Computed values

When COS (R3m) (at 4.5 GPa) is calculated with r2SCAN+D3(BJ), the V/N is 15.9 Å^3/atom.

We ran r2SCAN+SOC on La₂PdCuGe₂ (P6̄m2, no. 187) and found that its heat of formation is -0.88 eV/atom.

We ran DFT-PBEsol on Ba₂LaZrO₆ (C2/m, no. 12) (-2.4% axial strain in the [010] direction) and found that its lowest zone-center optical phonon frequency (negative if imaginary) is 75.66 cm⁻¹.

We ran DFT-HSE06 on Mo4GeSn3 (P-43m) (remark: without LO-TO splitting) and found that its highest optical phonon frequency at Γ is 237 cm⁻¹.

When YSc3O8 (Cm) is calculated with DFT-PBEsol, the lowest zone-center optical phonon frequency (negative if imaginary) is 148.1 cm⁻¹, the direction-averaged optical dielectric constant is 4.737 and the zero-frequency electronic refractive index (directional average) is 2.176.

We ran vdW-DF-C09 on CsAuF6 (R-3) (-2% biaxial strain in the (10-10) plane) and found that its calculated smallest valence-to-conduction band gap at the same k-point is 1.874 eV.

We ran DFT-r2SCAN on Cu₃AgCl₄ (I4̄2m, no. 121) and found that its lowest zone-center optical phonon frequency (negative if imaginary) is 14.70 cm⁻¹.

We ran LDA+U on ZnAlBS₄ (I4̄, no. 82) and found that its directionally averaged hole effective mass (harmonic mean) is 1.028 m_0.

When TiV₂Ru (F4̄3m, no. 216) is calculated with MS1, the V/N is 13.9 Å^3/atom.

When Zn2GaAl3O8 (R-3m) (-1.2% biaxial strain in the (0001) plane) is calculated with DFT-PBEsol, the calculated energy gap is 3.62 eV.

We ran PET-OMAD-S+D3(BJ) (machine-learned potential) on RbMgAgTe₂ (I4̄m2, no. 119) and found that its shear modulus (VRH average) is 15.04 GPa, its VRH Young's modulus is 38.58 GPa, its elastic tensor component C11 is 59.35 GPa, its elastic tensor component C12 is 13.44 GPa, its elastic tensor component C13 is 18.15 GPa and its elastic tensor component C33 is 48.15 GPa.

We ran rVV10 on Zr₂SSeTe₂ (P3m1, no. 156) ((0001) in-plane biaxial strain of -2%) and found that its near-Fermi-level density of states (DOS, window half-width ≈ 0.2 eV) is 0.271 states/eV per atom, its E_strained − E_unstrained is 7.028 meV atom⁻¹ and its average of the two in-plane principal stresses (tension taken as positive) is -1.958 GPa.

When Ba4Cu2AsP (P2/m) is calculated with HISS (remark: doubtful), the directionally averaged hole effective mass (harmonic mean) is 1.170 m_0.

When Pb₅SnS₂Te₄ (Pm, no. 6) ((100) in-plane biaxial strain of -3.6%) is calculated with PET-OMAD-S (machine-learned potential), the V/N is 29.3 Å^3/atom.

We ran DFT-r2SCAN on ZnGaAsS (R3m, no. 160) ((0001) in-plane biaxial strain of +0.75%) and found that its calculated smallest valence-to-conduction band gap at the same k-point is 1.464 eV.

We ran SevenNet-l3i5 (machine-learned potential) on ordered Ba₀.₂₅Sr₀.₇₅S (P4/mmm, no. 123) and found that its lowest zone-center optical phonon frequency (negative if imaginary) is 48.59 cm⁻¹.

We ran DFT-r2SCAN on Al₅N₃O₃ (Pmm2, no. 25) and found that its V/N is 11.3 Å^3/atom.

We ran revTPSS on CdHgZn2S4 (Cm) (-0.75% uniaxial strain along [010]) and found that its calculated smallest valence-to-conduction band gap at the same k-point is 1.064 eV.

When Co₄Al₃Ge (P4/mmm, no. 123) ((001) in-plane biaxial strain of -1%) is calculated with MACE-MPA-0 (machine-learned potential), the V/N is 11.5 Å^3/atom.

When Ba3NbSn2O9 (P-3m1) is calculated with SevenNet-0 (machine-learned potential), the bulk modulus B0 is 105 GPa.

We ran r2SCAN-L on MnIrCoGe (F4̄3m, no. 216) (P = 3 GPa) and found that its near-Fermi-level density of states (DOS, window half-width ≈ 0.2 eV) is 0.262 states/eV per atom, its average band velocity magnitude at EF is 5.935 10⁵ m/s, its electron spin polarization in an energy window around EF is 95.26 % and its largest single-site spin moment (m_max) is 3.400 μ_B.

When YAlGa (P6̄m2, no. 187) (fixed YAlSi cell) is calculated with DFT-HSE06, the calculated energy gap is 0.00 eV.

When TiW2Al2 (P4/mbm) is calculated with DFT (LDA), the V/N is 14.9 Å^3/atom.

We ran LAK on FeGa₂Se₄ (P4̄2m, no. 111) (remark: not the ground state) and found that its largest single-site spin moment (m_max) is 3.451 μ_B.